When Li4MnPd5 (P4/mmm) is calculated with r²SCAN (remark: not the ground state; doubtful: two programs disagree under PBEsol), the magnetic moment is 0.46 μB per atom.

When TiFe2CoNi (P4mm) (on the lattice of MnFe2CoNi) is calculated with HSE, the magnetic moment is 1.78 μB per atom.

We ran GGA-PBEsol on wolframite-type NiMoO4 and found that its magnetic moment is 0.33 μB per atom.

We ran HSE on Na2FeGeS4 (C2) (spins parallel) and found that its magnetic moment is 0.50 μB per atom.

When Ba2CaRuO6 (I4/m) is calculated with r²SCAN (remark: not the ground state), the magnetic moment is 0.20 μB per atom.

When Pb2FeTaO6 (Pmm2) (+2% uniaxial strain along [001], other dimensions held) is calculated with HSE (remark: not the ground state), the magnetic moment is 0.50 μB per atom.

We ran LDA on CrBrI2 (Ama2) (remark: not the ground state) and found that its magnetic moment is 0.75 μB per atom.

When TaRhCoPt (Pmmm) (-0.5% uniaxial strain along [001]) is calculated with r²SCAN, the magnetic moment is 0.23 μB per atom.

We ran r²SCAN on CdMnSe2 (R3m) (remark: not the ground state) and found that its magnetic moment is 1.25 μB per atom.

When AlB2-type CrB2 (P6/mmm) (+1.5% biaxial strain in the (0001) plane) is calculated with LDA (VWN), the magnetic moment is 0.05 μB per atom.

When CoNiCu (P4/nmm) is calculated with LDA, the magnetic moment is 0.70 μB per atom.

We ran r²SCAN on Pt3Ni4Si (P4/mmm) (at 9 GPa) and found that its magnetic moment is 0.30 μB per atom.

We ran GGA-PBEsol on MnFePtNi9 (P4mm) (-1.2% biaxial strain in the (001) plane) and found that its magnetic moment is 0.96 μB per atom.

When a sheet of VOCl is calculated with WC, the magnetic moment is 0.67 μB per atom.

When CrRh4 (I4/m) is calculated with BLYP, the magnetic moment is 0.33 μB per atom.

We ran WC on RbCrVCl6 (P-31c) (+1.5% biaxial strain in the (0001) plane) and found that its magnetic moment is 0.67 μB per atom.

We ran LDA on NpTe2 (P4/nmm) and found that its magnetic moment is 1.32 μB per atom.

We ran TM on VFe8 (I4/mmm) (+1.5% biaxial strain in the (001) plane) (remark: doubtful) and found that its magnetic moment is 1.80 μB per atom.

We ran GGA-PBEsol on rutile VO2 (P42/mnm) (+3.38% shear strain between [110] and [001]) and found that its magnetic moment is 0.33 μB per atom.

We ran WC on Fe7Al2 (P-3m1) (at 10 GPa) and found that its magnetic moment is 1.36 μB per atom.

We ran LDA+U on BaMoV2O8 (P-3m1) and found that its magnetic moment is 0.16 μB per atom.

We ran GGA-PBEsol on CoAuCu3In (P3m1) and found that its magnetic moment is 0.22 μB per atom.

We ran GGA-PBEsol on UCoP2 (P4/nmm) (remark: doubtful) and found that its magnetic moment is 0.39 μB per atom.

When Pt4NiCu3 (P4/mmm) is calculated with MVS, the magnetic moment is 0.22 μB per atom.

When FeCuSi (Cmcm) (at 16 GPa) is calculated with HSE, the magnetic moment is 0.00 μB per atom.

We ran GGA-PBEsol on MnCo2Se4 (C2/m) and found that its magnetic moment is 0.33 μB per atom.

We ran mBEEF on HfMnRhFe (F-43m) and found that its magnetic moment is 1.27 μB per atom.

When 1T-VSe2 (at 1.5 GPa) is calculated with r²SCAN+D3(BJ), the magnetic moment is 0.35 μB per atom.

When ReCo3 (P63/mmc) (on the lattice of ReIr3) is calculated with LDA+SOC, the magnetic moment is 0.44 μB per atom.

We ran SOGGA on Y3FeMg5 (P-62m) (on the lattice of Y3FeIn5) and found that its magnetic moment is 0.31 μB per atom.

When cubic quadruple perovskite CaMn7O12 is calculated with GGA-PBEsol (remark: not the ground state), the magnetic moment is 1.33 μB per atom.

We ran HSE12s on Co6AgAl2 (Fmmm) and found that its magnetic moment is 1.28 μB per atom.